Calculated properties

When the (110) surface plane of ThTi2O6 (thorium titanate) (space group C2/c) (terminated by O over O and Ti) is calculated with DFT (r2SCAN), the filled surface states above valence top is 0.27 eV and the tensile surface stress averaged over directions is 1.3 N/m.
We ran DFT (r2SCAN) on the (110) surface plane of LiGeTaO5 (space group C2/c) (terminated by Ge over LiO2) and found that its filled surface states above valence top is 0.37 eV, its empty surface states below conduction bottom is 0.51 eV and its tensile surface stress averaged over directions is -0.8 N/m.
When the (010) surface plane of Ag2MgF8 (space group P21/c) (terminated by F over a half-occupied layer of F, AgF, a half-occupied layer of F and Mg) is calculated with DFT (r2SCAN), the filled surface states above valence top is 0.38 eV and the tensile surface stress averaged over directions is -0.2 N/m.
When the (102) surface plane of BaAgSF (space group P4/nmm) (terminated by AgF over BaS) is calculated with DFT (r2SCAN), the filled surface states above valence top is 0.33 eV and the tensile surface stress averaged over directions is 0.6 N/m.
When the (100) surface plane of Th2O(PO4)2 (dithorium oxide phosphate) (space group Cmce) (terminated by 2 O over Th2O5P2) is calculated with DFT (r2SCAN), the filled surface states above valence top is 0.32 eV, the empty surface states below conduction bottom is 0.19 eV and the tensile surface stress averaged over directions is 1.7 N/m.
We ran r2SCAN+rVV10 on the (107) surface of Ca4Bi2O (space group I4/mmm) (ending in half a plane of CaBi2 over Ca) and found that its filled surface states above valence top is 0.60 eV, its empty surface states below conduction bottom is 0.35 eV and its tensile surface stress averaged over directions is -0.2 N/m.
When the (10-11) surface plane of Ba3Al3P5 (space group R-3c) (terminated by Al over Al and P) is calculated with r2SCAN+rVV10, the filled surface states above valence top is 0.22 eV, the empty surface states below conduction bottom is 0.23 eV and the tensile surface stress averaged over directions is 0.3 N/m.
We ran r2SCAN+U on the (001) surface plane of BaMo2O2(P2O7)2 (space group P21/c) (terminated by O (out of MoO2) over a half-occupied layer of O, a half-occupied layer of O2P2, a half-occupied layer of O, MoO (out of MoO2) and OP) and found that its filled surface states above valence top is 0.88 eV, its empty surface states below conduction bottom is 0.46 eV and its tensile surface stress averaged over directions is 0.7 N/m.
We ran DFT (r2SCAN) on the (001) surface plane of ZnTaO3 (space group P-1) (terminated by O over TaO) and found that its filled surface states above valence top is 0.49 eV and its tensile surface stress averaged over directions is 3.8 N/m.
When the (100) surface of K2Co(HPO3)2·2H2O (space group C2/m) (ending in H over K) is calculated with r2SCAN+U, the filled surface states above valence top is 0.16 eV and the tensile surface stress averaged over directions is 0.2 N/m.
We ran DFT (r2SCAN) on the (11-20) surface plane of swedenborgite (NaBe4SbO7) (terminated by a half-occupied layer of Be2O4 over NaBe2SbO3) and found that its filled surface states above valence top is 1.24 eV, its empty surface states below conduction bottom is 1.18 eV and its tensile surface stress averaged over directions is 0.0 N/m.
We ran r2SCAN+rVV10 on the (110) surface plane of WO(SO4)2 (space group P21/c) (terminated by 2 O (out of 3 O) over O, O (out of 3 O) and OS) and found that its filled surface states above valence top is 0.63 eV and its tensile surface stress averaged over directions is 0.0 N/m.
We ran DFT (r2SCAN) on the (001) surface plane of Sr2InTaO6 (space group C2/m) (terminated by a half-occupied layer of In over O) and found that its filled surface states above valence top is 0.26 eV, its empty surface states below conduction bottom is 2.40 eV and its tensile surface stress averaged over directions is -1.0 N/m.
When the (001) surface plane of Sr2P6O17 (space group P21) (terminated by O over PO3 (out of PO4), a half-occupied layer of P, O (out of PO4) and Sr) is calculated with DFT (r2SCAN), the filled surface states above valence top is 1.24 eV, the empty surface states below conduction bottom is 0.41 eV and the tensile surface stress averaged over directions is -0.4 N/m.
When the (001) surface plane of La3NS3 (space group Pnma) (terminated by a half-occupied layer of S over S) is calculated with DFT (r2SCAN), the filled surface states above valence top is 0.29 eV and the tensile surface stress averaged over directions is -0.3 N/m.
We ran DFT (r2SCAN) on the (2-1-16) surface plane of Si5O(PO4)6 (silicon oxide phosphate) (space group R-3) (terminated by O (out of 3 O) over 2 O, SiO, 2 O (out of 3 O) and O) and found that its filled surface states above valence top is 2.19 eV, its empty surface states below conduction bottom is 0.23 eV and its tensile surface stress averaged over directions is 1.5 N/m.